{"formula": "gaseous SnF⁻", "case": "triplet, anion of: tin monofluoride", "xc": "B2GP-PLYP-D3(BJ)//ωB97X-D3(BJ)", "remark": "the singlet is spin-contaminated, so the true gap is probably about twice this", "relative electronic energy of the singlet (triplet = 0) [eV]": 0.22}